First-principles data

Ga2S2Te (#109), neutral Li_i, pure-element reservoirs, 30-atom supercell; vdW-DF-cx (remark: doubtful: it includes the strain energy of another functional's geometry); defect formation energy: -0.40 eV
ordered MnS0.5Se0.5 (#166), neutral Se_S, pure-element reservoirs, 28-atom supercell; PBEsol; defect formation energy: 0.48 eV
GeBi4Te7 (#164), neutral Ge_i, pure-element reservoirs, 36-atom supercell; r2SCAN (remark: doubtful: it includes the strain energy of another functional's geometry); defect formation energy: 2.31 eV
Heusler Pd2LiGe (#225), neutral V_Pd, pure-element reservoirs, 32-atom supercell; r2SCAN (remark: doubtful); defect formation energy: 0.64 eV
AlY2Sc2N5 (#160), neutral V_Y (site 1 of 2), pure-element reservoirs, 30-atom supercell; PBEsol; defect formation energy: 8.56 eV
GeSi2 (#2), neutral V_Si (site 3 of 4), 24-atom supercell, Ge-rich conditions; TPSS (remark: doubtful: it includes the strain energy of another functional's geometry); defect formation energy: 2.28 eV
SnPbS2 (#38), neutral Pb_S (5-fold site), pure-element reservoirs, 24-atom supercell; LDA (remark: doubtful: it includes the strain energy of another functional's geometry); defect formation energy: 2.34 eV
CuPt-ordered InAs0.5Sb0.5, neutral As_In (next to 1 As and 3 Sb), pure-element reservoirs, 28-atom supercell; PBE (remark: doubtful: it includes the strain energy of another functional's geometry); defect formation energy: 1.05 eV
defect chalcopyrite HgGa2Se4 (I-4), neutral Se-on-Ga antisite (site 2 of 2), 35-atom cell, from the pure elements; PBEsol; defect formation energy: 3.07 eV
Pd2AgSn2 (P3m1), neutral Pd-on-Ag antisite, 30-atom cell, from the pure elements; rSCAN (remark: doubtful: it includes the strain energy of another functional's geometry); defect formation energy: -0.46 eV
MoSeTe (#186), neutral Se_i, pure-element reservoirs, 24-atom supercell; LDA (remark: doubtful: it includes the strain energy of another functional's geometry); defect formation energy: 2.94 eV
Hf3Si3N8 (#146), neutral V_N (next to 2 Si), pure-element reservoirs, 28-atom supercell; PBE; defect formation energy: 3.57 eV
rock salt LiCl (#225), neutral V_Li, 32-atom supercell, Li-rich conditions; PBEsol; defect formation energy: 4.84 eV
MgO (#166), neutral V_Mg, biaxially strained by -2.4% in the (111) plane, supercell of 32 atoms, magnesium-rich; PBE; defect formation energy: 8.13 eV
BaLiAgGeSe4 (I-4), neutral Se-on-Ge antisite, 32-atom cell, from the pure elements; PBEsol; defect formation energy: 2.21 eV
ordered In0.5Al0.5Sb (#156), neutral In_i, pure-element reservoirs, 36-atom supercell; LDA (remark: doubtful: it includes the strain energy of another functional's geometry); defect formation energy: 1.20 eV